Computed values

We ran r²SCAN on SnPTe$_{3}$ [R$\bar{3}$] and found that its V/N is 35.4 Å³ per atom.
We ran HSE on Ge31Si [I-43m] and found that its calculated band gap is 0.77 eV.
We ran r²SCAN on Li$_{3}$CaPt$_{2}$SnBi [P$\bar{4}$m2] and found that its volumetric mass density is 8.81 g/cc, its energy relative to competing phases is 122 meV per atom, its cohesive energy per atom is 3.63 eV/atom and its DOS at the Fermi level is 0.29 per eV per atom.
When a (100)-oriented MnCoZn$_{2}$ surface [I4/mmm] is calculated with r²SCAN, the specific surface energy is 1.69 J m-2.
When a (01$\bar{1}$2)-oriented BiTe$_{4}$ surface [R$\bar{3}$m] is calculated with r²SCAN+rVV10, the specific surface energy is 0.31 J m-2.
We ran r²SCAN on YVB$_{4}$ [P6/mmm] and found that its net magnetization is 0.00 μ_B/atom.
We ran r²SCAN on a (100)-oriented Cs$_{2}$LuGaO$_{4}$ surface [I$\bar{4}$] and found that its specific surface energy is 0.72 J m-2.
When MnAlSi [I4mm] is calculated with DD-RSH-CAM, the calculated band gap is 2.39 eV.
When Au$_{3}$Si$_{4}$P$_{4}$H [P3m1] is calculated with r²SCAN, the volumetric mass density is 5.94 g/cc, the energy relative to competing phases is 59 meV per atom, the cohesive energy per atom is 3.89 eV/atom and the DOS at the Fermi level is 0.08 per eV per atom.
When CaY4ReIr2AlH24 [R3m] is calculated with r²SCAN, the energy relative to competing phases is 25 meV per atom and the cohesive energy per atom is 3.56 eV/atom.
When LiAlTiO$_{4}$ [Pnma] is calculated with r²SCANh, the calculated band gap is 4.23 eV.
When Th3RuAsO5 [P4/nmm] is calculated with r²SCAN, the V/N is 15.6 Å³ per atom.
When V(OH)F [R3m] is calculated with r²SCAN+rVV10, the max. atomic moment is 2.20 μB, the μ_0M_s is 0.00 T and the energy of the lowest non-ferromagnetic order relative to the ferromagnetic state is -47 meV per magnetic atom.
Experimentally, Y2O3 (Ia-3) has a band gap of 5.7 eV. When yttrium sesquioxide [R$\bar{3}$c] is calculated with HSE, the calculated band gap is 6.05 eV.
When Ca2Pb (Pnma) is measured, the formation enthalpy is -209.2 kJ/mol (orthorhombic, 298 K). When dicalcium plumbide [Pnma] is calculated with HSE, the formation enthalpy is -0.65 eV/atom.
We ran r²SCAN+rVV10 on KNaAl2Bi2Sb6 [Pmn21] (temperature: 300) and found that its κ$_{L}$,c(300 K) from DFT (r2SCAN) + phonon BTE is 0.49 W/(m K).
When cubic Ba2HfNbO6 [Fm-3m, cubic] is calculated with r²SCAN+rVV10, the volumetric mass density is 7.59 g/cc, the energy relative to competing phases is 34 meV per atom, the cohesive energy per atom is 6.92 eV/atom and the DOS at the Fermi level is 0.23 per eV per atom.
We ran r²SCAN+rVV10 on Ag$_{2}$TiS$_{3}$ [P31m] and found that its formation enthalpy is -0.77 eV/atom.
We ran a fit to the RPA's screening (on r²SCAN's bands) on beryllium selenate [P3$_{1}$21] and found that its screening wavenumber is 1.41 Å⁻¹.
When Sr$_{2}$LaAlGe$_{2}$O$_{9}$ [Cmcm] is calculated with a photodiode's simulation (drift-diffusion, with HSE06's gap and AMSET on r²SCAN's bands), the bandwidth-efficiency product is 0.00 GHz and the QE at 248 nm is 0.00 %.
We ran r²SCAN+U on VO [Cmcm] and found that its max. atomic moment is 2.11 μB, its μ_0M_s is 0.00 T and its energy of the lowest non-ferromagnetic order relative to the ferromagnetic state is -508 meV per magnetic atom.
We ran r²SCAN on ZrPtPb [F$\bar{4}$3m] (temperature: 300) and found that its LTC in the direction of easiest heat flow at 300 K from the phonon Boltzmann equation at the r2SCAN level is 10.84 W/(m K), its κ$_{L}$ (avg., isotopically pure, 300 K, r2SCAN-BTE) is 10.97 W/(m K), its fractional four-phonon contribution to the inverse lifetime of heat-carrying phonons at 300 K from Boltzmann transport theory at the r2SCAN level is 4.3 %, its thermal-conductivity-weighted median phonon mean free path at 300 K from r2SCAN BTE calculations is 95.3 nm, its lattice thermal conductivity along the a axis at 300 K from the Boltzmann transport equation with r2SCAN is 10.84 W/(m K) and its κ$_{lat}$,b (300 K, BTE, r2SCAN) is 10.84 W/(m K).
When Cu$_{2}$HgSiTe$_{4}$ [Pmn2$_{1}$] (temperature: 600, bands: hse06, carriers: holes, doping: 19) is calculated with perturbation theory (r²SCAN), the ε$_{∞}$ (AMSET input) is 12.2.
We ran r²SCAN on SrMg$_{3}$Cd$_{2}$ [P6/mmm] and found that its K$_{0}$ is 37 GPa.